## rhombohedral Y$_6$ScGaN$_8$ in R-3m
r2SCAN results
lattice parameter a: 3.389 angstrom
c-axis lattice parameter: 65.48 angstrom

## monoclinic BaV$_3$O$_8$ in P2$_1$/m, Mn$_{\mathrm{V}}$ center (site 1 of 3), 1 in every 12 substituted
r2SCAN results
lattice parameter a: 7.409 angstrom
cell parameter along the b axis: 5.507 angstrom
c-axis lattice parameter: 8.269 angstrom
mean dopant-site bond length (CN = 4): 1.793 angstrom
change in cell volume per atom: -0.102 %

## tetragonal Mg$_2$HgZnTe$_4$ in P-4m2, Li$_{\mathrm{Hg}}$ center, 1 in every 4 substituted
r2SCAN results
lattice parameter a: 4.510 angstrom
c-axis lattice parameter: 12.80 angstrom
mean dopant-site bond length (CN = 4): 2.721 angstrom
change in cell volume per atom: -1.128 %

## tetragonal CdZn$_3$S$_2$Te$_2$ in P-4m2, As$_{\mathrm{S}}$ center, 1 in every 8 substituted
r2SCAN results
lattice parameter a: 4.122 angstrom
c-axis lattice parameter: 11.92 angstrom
mean dopant-site bond length (CN = 4): 2.400 angstrom
change in cell volume per atom: 0.573 %